First-principles data

monoclinic HfO2, B at an interstitial site (B_i), net magnetization 0 μB (q = +3), 1 μB (q = +2), metastable geometry for q = +3; DD-r²SCAN (remark: one charge is never the lowest (negative U); such values missed their lab check); Franck-Condon photoionization energy for electron release from charge +2: 4.21 eV